First-principles data

r²SCAN run on Au3ZnSn3 [R-3, no. 148] finished: calculated band gap = 0.00 eV
HISS run on GaSF [Pnnm], sheet, 4 layers finished: calculated band gap = 5.37 eV
HSE06 run on ZrTiMoPd(110) surface [F-43m, no. 216], 9.1 Å film finished: calculated band gap = 0.00 eV
BEEF-vdW run on In4AlAs5 [I-4, no. 82] (remark: doubtful: the gap is so narrow that the bands may be crossed or inverted) finished: calculated band gap = 0.13 eV
r²SCAN run on NbGa(001) surface [I4_1/amd, no. 141], 9.8 Å film finished: calculated band gap = 0.00 eV
HISS run on IrGeSe, (001) slab, about 14 Å thick (on the ordered crystal's own axes), with S for the outermost Se finished: calculated band gap = 0.00 eV
HSE06 run on Hf3Co2Au3(10-10) surface [P-62m, no. 189], 18.0 Å film finished: calculated band gap = 0.00 eV
PBEsol run on Sc6Sn2Si(10-10) surface [P-62m, no. 189], 6.6 Å film finished: calculated band gap = 0.00 eV
HSE06 run on Pd6CuGa5 [P2/m], (001) surface, 12.3 Å film finished: calculated band gap = 0.00 eV
PBEsol run on CaGe4O9 [C2, no. 5] finished: calculated band gap = 3.19 eV
WC run on ScPd2Pb [Fm-3m, no. 225] finished: calculated band gap = 0.00 eV
r²SCAN run on TiMoN(100) surface [P4/nmm, no. 129], 7.6 Å film finished: calculated band gap = 0.00 eV
PBEsol run on Pb3O4 (red lead) [Pbam, no. 55], (100)-oriented surface, 13.6 Å film finished: calculated band gap = 1.21 eV; vs lab value: Pb3O4 (P42/mbc): band gap 2.1 eV (n-type)
PBEsol run on Li4Ba2Cd4Si3Ge [Cm, no. 8] finished: calculated band gap = 0.00 eV
HSE06 run on NbRu2In [Fm-3m, no. 225] finished: calculated band gap = 0.23 eV
HSE06 run on Ti2NbGe6(001) surface [C222, no. 21], 6.7 Å film finished: calculated band gap = 0.00 eV
HSE06 run on Ni5Sn [Cmmm], (100) surface, 5.5 Å film finished: calculated band gap = 0.00 eV
HSE06 run on Ca2PtP [Amm2, no. 38] finished: calculated band gap = 0.00 eV
HSE06 run on InTaO4 [C2/m], (001) surface, 13.2 Å film finished: calculated band gap = 3.97 eV
PBEsol run on Ti2V10Cr3Mo [Pmmm, no. 47] finished: calculated band gap = 0.00 eV
HSE06 run on Ti3Nb2Ru5 [P2/m, no. 10] finished: calculated band gap = 0.00 eV
HSE06 run on K2MnGeF6 [R-3] finished: calculated band gap = 4.06 eV
rVV10 run on MgI2 [P3m1], sheet, 1 layer finished: calculated band gap = 3.49 eV
HSE06 run on GeTe (germanium telluride) [P3m1, no. 156] finished: calculated band gap = 0.00 eV; vs lab value: GeTe (amorphous): optical gap 0.7 eV (298 K, Tauc gap)